## TiMo2Ga in P4/mmm
DFT (PBEsol) results
min. optical phonon freq. at Γ (imag. as negative): 175.0 1/cm

## chalcopyrite magnesium silicon arsenide
HSE06 hybrid DFT results
min. optical phonon freq. at Γ (imag. as negative): 84.03 1/cm

## MgRhSb in F-43m
HSE06 hybrid DFT results
min. optical phonon freq. at Γ (imag. as negative): 169.5 1/cm

## Cs2LiInCl6 in P-3m1, -0.75% uniaxial strain along [1-100]
DFT (PBEsol) results
min. optical phonon freq. at Γ (imag. as negative): 33.22 1/cm

## Ag3Pt4Zn in I4/mmm
r2SCAN meta-GGA results
min. optical phonon freq. at Γ (imag. as negative): 62.60 1/cm

## B3AlSb3As in Amm2, under an applied pressure of 1.5 GPa
DFT-LDA results
min. optical phonon freq. at Γ (imag. as negative): 76.69 1/cm

## Zn2GaBiO6 in R3
DFT (PBEsol) results
min. optical phonon freq. at Γ (imag. as negative): 106.6 1/cm

## TiSnPtS6 in P3m1, lattice parameters set to TiSnPtSe6 values
r2SCAN+D3(BJ) results
min. optical phonon freq. at Γ (imag. as negative): -68.11 1/cm

## Hf2S (dihafnium sulfide) in P63/mmc, uniaxial strain ∥ [11-20]: +1.2%
r2SCAN meta-GGA results
min. optical phonon freq. at Γ (imag. as negative): 78.67 1/cm

## Ti6PdAg in Pm-3
EAM (force field) results
min. optical phonon freq. at Γ (imag. as negative): 74.76 1/cm

## L12 Pt3Mg
DFT-LDA results
min. optical phonon freq. at Γ (imag. as negative): 123.8 1/cm

## LiBeAs in P63mc
PET-MAD-S 1.6 (machine-learned potential) results
min. optical phonon freq. at Γ (imag. as negative): 148.2 1/cm